Task: estimate the r²SCAN result for the recoil ejection of CuO from the surface of surface obtained by adding 4.6 O atoms per nm² to bare Cu(111) (kick along the outward normal to the group CuO as a whole with ligands that it shared with its neighbours, which has 9 Cu-Cu and 2 O-Cu bonds to the surface and whose Cu lies 1.10 Å below the highest atom, 0.66 nm² cell at 0 K).
Answer: mean length of its Cu-Cu bonds to the surface (before the kick) 2.53 Å, mean length of its O-Cu bonds to the surface (before the kick) 1.86 Å, Cu-O bond length within the group (before the kick) 1.86 Å, total Bader charge of the group (before the kick) -0.67 e, Bader charge of the kicked Cu (before the kick) 0.27 e and mean Bader charge of the Cu bonded to it (before the kick) 0.14 e